Calculated properties

DFT-HSE06 gives NaLu6Sn2N9 (#162) (carriers: electrons) an electron mass in HSE06, in the lightest direction of 0.37 mₑ, an electron mass in HSE06, in the heaviest direction of 0.40 mₑ, an assured density-of-states mass of the electrons in HSE06 of 0.96 mₑ, a complexity factor of the electrons in HSE06 of 3.9, an assured complexity factor of the electrons in HSE06 of 3.9 and a least vertical distance from the electrons' band to the next, near its edge, in HSE06 of 1.27 eV.
DFT-HSE06 predicts that ordered CdTe0.8S0.2 (#160) (carriers: both) has an electron mass in HSE06, in the lightest direction of 0.12 mₑ, an electron mass in HSE06, in the heaviest direction of 0.15 mₑ, an assured density-of-states mass of the electrons in HSE06 of 0.13 mₑ, a complexity factor of the electrons in HSE06 of 0.9, an assured complexity factor of the electrons in HSE06 of 0.9 and a least vertical distance from the electrons' band to the next, near its edge, in HSE06 of 1.08 eV.